Calculated properties

| Formula | Space group | System | Theory | Bulk elastic modulus [GPa] | measured |
|---|---|---|---|---|---|
| hexagonal Ru3AgSi2 | P6/mmm | - | SevenNet-l3i5 (machine-learned potential) | 195 | - |
| rhombohedral WMg6SeO12 | R-3 | - | PET-OMAD-S (machine-learned potential) | 140 | - |
| cubic GaP | F-43m | same cell size and shape as GaAs | r²SCAN | 49 | unstrained GaP (cubic, F-43m): bulk modulus 89 GPa |
| hexagonal CrNbN2 | P-6m2 | - | PET-OMat-S (machine-learned potential) | 264 | - |
| BaSrSn6 | Fm-3m | - | PET-MAD-S 1.6 (machine-learned potential) | 41 | - |
| hexagonal ordered MnSe0.5Te0.5 | P-6m2 | - | PET-OMat-S (machine-learned potential) | 31 | - |
| WMoTe4 | P-6m2 | - | LDA | 46 | - |
| cubic ordered Mg0.75Zn0.25O | Pm-3m | - | rigid-ion Morse (force field) | 173 | - |
| SnGe4 | R3m | - | GFN1-xTB (tight binding) | 66 | - |
| rhombohedral Ga3ScO6 | R3 | - | MACE-MPA-0+D3(BJ) (machine-learned potential) | 190 | - |
| inverse perovskite AlSc3N | - | - | LDA | 123 | - |
| tetragonal GaAgY2 | P4/mmm | - | GGA-PBE | 66 | - |
| rock-salt InSe | Fm-3m | - | PET-MAD-S 1.6 (machine-learned potential) | 52 | bulk modulus 51.2 GPa (rock-salt, high-pressure phase, extrapolated to zero pressure, powder XRD) |
| orthorhombic ordered GaP0.25As0.5Sb0.25 | Pmm2 | - | GFN1-xTB (tight binding) | 59 | - |
| TiMoRu2 | P4/mmm | - | MACE-MPA-0 (machine-learned potential) | 261 | - |
| trigonal Zn2BeSSe2 | P3m1 | - | GGA-PBEsol | 72 | - |